First-principles data

CH2CHC adsorbed on Mo(321) was studied in r2SCAN+rVV10//rev-vdW-DF2 (remark: the same calculation in rev-vdW-DF2 missed its lab check), where its formation energy referenced to gas-phase CH4 and H2 equals 1.68 eV.
Within r2SCAN+rVV10//rev-vdW-DF2, RuO(dmpd) adsorbed on Ru(0001) (dmpd: 2,4-dimethylpentadienyl) (remark: the same calculation in rev-vdW-DF2 missed its lab check) is found to have an E_form using solid Ru and CH4, H2O and H2 gases as references of 5.58 eV.
one extra H2O molecule (intact or dissociated into two OH groups) in a-InGaZnO4 (cooling rate 270 K/ps) (at a site beside a void where it rests at charge 0 as two hydroxyls, with O bonded to Ga at 1.99 Å, Zn at 2.02 Å, Zn at 2.03 Å, and O bonded to Ga at 2.03 Å, In at 2.26 Å, In at 2.46 Å, Fermi level at the conduction band minimum, against water vapour) was studied in HSE (remark: a learned potential made the glass; not checked against measurements, and a related check on crystals missed; without dispersion; one site in one model), where its energy of formation for charge state 0 equals -1.35 eV.
Within r2SCAN+rVV10//rev-vdW-DF2, CH3CHOH(ads) on Rh(111) (remark: the same calculation in rev-vdW-DF2 missed its lab check; the slab's lower magnetic state isn't used) is found to have a ΔEf (vs. CH4(g), H2O(g), H2(g)) of 1.30 eV.
Within r²SCAN, F on O's site in amorphous In-Ga-Zn oxide (In:Ga:Zn = 2:2:1) (at an O site originally bonded to Ga at 1.79 Å, In at 2.10 Å, In at 2.12 Å, Fermi level at the conduction band minimum, against ½F2 and ½O2) (remark: a learned potential made the glass; not checked against measurements; one site in one model) is found to have an energy of formation for charge state +1 of -0.78 eV.